* interstitial O near the a-HfO<sub>2</sub>/a-SiO<sub>2</sub> interface, 6.0 Å into the amorphous HfO2 from interface 1, bonded to 2 O at charge +2, bonded to 3 Hf at charge -2: HSE06 (remark: one site in one model; a metastable level; includes a wider rearrangement of the stack; the defect moves or rebonds away from this site; not converged with the cell's size; its depth differs with its charge; this method missed its lab check) transition level below conduction band of amorphous HfO2 (-1/-2) 4.37 eV, transition level above valence band of amorphous SiO2 (-1/-2) 1.91 eV, transition level below conduction band of amorphous SiO2 (-1/-2) 5.56 eV